First-principles data

| Formula | Symmetry | System | Method | Remark | Result | experiment |
|---|---|---|---|---|---|---|
| Mn$_2$PtIn$_3$ | P4/mmm | - | MACE-MPA-0 (machine-learned potential) | - | elastic constant C44 40.20 GPa; Poisson's ratio (Hill average) 0.330; longitudinal speed of sound in a polycrystal 3.374 km/s; transverse speed of sound in a polycrystal 1.702 km/s; elastic Debye temperature 217.1 K | - |
| ScAlPAs | Cm | - | PET-OMat-S+D3(BJ) (machine-learned potential) | - | shear modulus (Hill average) 30.52 GPa; Young's modulus (Hill average) 75.65 GPa; Poisson's ratio (Hill average) 0.239; longitudinal speed of sound in a polycrystal 4.874 km/s; transverse speed of sound in a polycrystal 2.853 km/s; elastic Debye temperature 348.8 K | - |
| Pt$_2$ZnGe$_2$ | P-3m1 | under 2 GPa | HSE03 | - | density of states within about 0.2 eV of the Fermi level 0.266 states/eV per atom | - |
| V$_2$Sn$_3$S$_3$Se$_7$ | P3m1 | - | rev-vdW-DF2 | - | density of states within about 0.4 eV of the Fermi level 0.491 states/eV per atom; spin polarisation near the Fermi level 63.97 %; largest spin moment on one atom 1.363 μB | - |
| BaAg$_2$PbSi | I4mm | - | PET-OMat-S (machine-learned potential) | - | elastic constant C44 27.33 GPa; Poisson's ratio (Hill average) 0.306; longitudinal speed of sound in a polycrystal 3.215 km/s; transverse speed of sound in a polycrystal 1.698 km/s; elastic Debye temperature 191.2 K | - |
| VMoP$_2$ | P-6m2 | - | DFT-LDA | doubtful: it includes the strain energy of another functional's geometry | energy relative to the P63/mmc order 39.11 meV/atom | - |
| MoCu$_2$B$_4$ | Immm | - | DFT (PBEsol) | - | formation energy 0.01 eV per atom | - |
| L12 FePd$_3$ | - | under 7.5 GPa | DFT (r2SCAN) | - | density of states within about 0.2 eV of the Fermi level 0.535 states/eV per atom; spin polarisation near the Fermi level -49.86 %; largest spin moment on one atom 3.543 μB | FePd3 (Pm-3m) at ambient pressure: ordered moment = 3 μB (for Fe, atomically ordered, neutron diffraction) |
| Mo$_2$Ni$_3$Au$_3$ | Pmmn | - | MACE-MPA-0 (machine-learned potential) | - | volume 14.8 Å³ per atom | - |
| CaTiCl6 | R-3m | - | r2SCAN+D3(BJ) | doubtful: it relaxed to a cell whose proportions differ from the given one's by over 8% | volume 31.9 Å³ per atom | - |
| Zn2HgBeSe4 | R3m | +2% [0001] uniaxial strain | hybrid DFT (HSE06) | - | computed band gap 1.19 eV | - |
| Re2V2STe7 | P3m1 | - | hybrid DFT (HSE06) | - | density of states within about 0.4 eV of the Fermi level 0.299 states/eV per atom; spin polarisation near the Fermi level 79.37 %; largest spin moment on one atom 1.662 μB | - |
| Zn$_3$Se$_2$Te | I-4m2 | - | Stillinger-Weber (force field) | - | lowest optical phonon at the zone centre (negative if imaginary) 85.89 cm⁻¹ | - |
| RbYIn$_2$Cl$_6$ | R3 | - | DFT (PBEsol) | doubtful | mean electron effective mass 2.17 electron masses | - |
| Y$_2$Zn$_2$In | P4/mbm | at the lattice parameters of Y$_2$Au$_2$In | DFT (PBEsol) | - | density of states within about 0.2 eV of the Fermi level 0.739 states/eV per atom | - |
| ZrRhPdAg | Pmmm | on the lattice of ZrRhPdCu | OFR2 | - | density of states within about 0.2 eV of the Fermi level 0.195 states/eV per atom; mean Fermi velocity 4.102 10⁵ m/s | - |
| Ag2TeCl6 | R3 | R3 order with 33% unlike pairs | DFT-LDA | doubtful: a label or description may not fit the structure that was computed | computed band gap 0.97 eV | - |
| InGa3Sb2As2 | P3m1 | - | PET-OMAD-S (machine-learned potential) | without LO-TO splitting | highest zone-center phonon frequency 240 cm⁻¹ | - |
| Ga$_4$AlBP$_6$ | P3m1 | - | PET-OMat-S (machine-learned potential) | - | bulk modulus 84 GPa | - |
| HfNiGe | Pnma | - | PBEsol+DMFT | - | largest lasting moment of a d shell in the paramagnet 0.022 μB; largest instantaneous moment of a d shell 1.010 μB; mass enhancement of the quasiparticles 1.157 | - |
| MnFeGe2 | P4/mmm | - | PBEsol+SOC | - | density of states within about 0.2 eV of the Fermi level 0.717 states/eV per atom; largest spin moment on one atom 0.801 μB; largest orbital moment on one atom, in size 0.015 μB | - |
| Pd$_7$Ag | Fm-3m | - | EAM (force field) | - | bulk modulus 184 GPa | - |
| L10 NiPt | P4/mmm | - | r2SCAN+rVV10 | - | volume 13.0 Å³ per atom | - |
| ordered W$_{0.5}$Mo$_{0.5}$Se$_{0.25}$Te$_{1.75}$ | P3m1 | uniaxial ε_[1-100] = +2%, ε$_⊥$ = 0 | GLLB-SC | - | mean electron effective mass 0.70 electron masses | - |